Simulation summary

compound; space group; system; method; remark; CH4 dissociated-state energy with the fragments next to each other (r2SCAN meta-GGA) [eV]
cubic Y4Pd12P; Im-3m; (111) surface; DFT (r2SCAN); on (111), next to Pd and Y; -0.06
YNi3Sn2; P-62m; (10-10) surface; DFT (r2SCAN); on (10−10), C next to Sn and Y, H to Ni and Y; 0.20
orthorhombic AgPtAsS2; Cmc21; (130) surface; DFT (r2SCAN); on (130), C next to Pt, H to S; -0.24
orthorhombic Ta2Ni5; Ibam; (100) surface; DFT (r2SCAN); on (100), next to Ni and Ta; -0.81
orthorhombic KAlSb4; Pnma; (101) surface; DFT (r2SCAN); on (101), C next to Al, H to Sb; 0.93
chalcopyrite LiGaTe2; -; (110) surface; DFT (r2SCAN); on (110), C next to Ga, H to Te; 0.74
hexagonal Sc2RuAl3; P63/mmc; (10-10) surface; DFT (r2SCAN); on (10−10), next to Al and Sc; -0.74
Fe7Ni2; P-3m1; (01-13) surface; DFT (r2SCAN); on (01−13), C next to Fe and Ni, H to Fe; -0.26
monoclinic Na2MnO2; C2/c; (100) surface; DFT (r2SCAN); on (100), C next to Mn, H to Mn and Na; 0.86
LuScRh8B8; P-4m2; (001) surface; DFT (r2SCAN); on (001), nearest to Lu and Rh; 0.26
monoclinic CuGaTeS; Cc; (010) surface; DFT (r2SCAN); on (010), C next to Ga, H to S; 0.30
rhombohedral Ca2Zn17; R-3m; (0001) surface; DFT (r2SCAN); on the CaZn3 side of (0001), next to Ca and Zn; 0.24
rhombohedral PbMo6S8; R-3; (10-11) surface; DFT (r2SCAN); on (10−11), C next to Mo, H to S; 1.18
YMgRhIn3; Pmma; (211) surface; DFT (r2SCAN); on (211), C next to Rh, H to Rh and Y; 0.18
chalcopyrite MgSiAs2; I-42d; (110) surface; DFT (r2SCAN); on (110), C next to Si, H to As; -0.27
cubic Sc6Pd7Al16; Fm-3m; (111) surface; DFT (r2SCAN); on the ScAl side of (111), C next to Sc, H to Al and Sc; -0.93
hexagonal BaMg6Zn4; P-6m2; (10-10) surface; DFT (r2SCAN); on the Ba side of (10−10), C next to Ba, H to Ba, Mg and Zn; 0.24
monoclinic Ba2PtIn3; Cm; (20-1) surface; DFT (r2SCAN); on the first side of (20−1), C next to Ba and In, H to Pt; 0.11
monoclinic BaIr2Si2; P21/c; (110) surface; DFT (r2SCAN); on (110), C next to Ba and Ir, H to Ir; -0.16
monoclinic MgVSi2O6; C2/c; (010) surface; DFT (r2SCAN); on (010), next to V; 0.97
YCuAl2; R-3m; (02-21) surface; DFT (r2SCAN); on (02−21), nearest to Al and Y; 0.06
tetragonal CaCu4Sn2; I4/mcm; (100) surface; DFT (r2SCAN); on (100), C next to Ca and Cu, H to Cu; 0.53
YbAgAl2; R-3m; (01-12) surface; DFT (r2SCAN); on (01−12), nearest to Al; -0.23
Y2Os; Pnma; (001) surface; DFT (r2SCAN); on (001), next to Os and Y; -0.57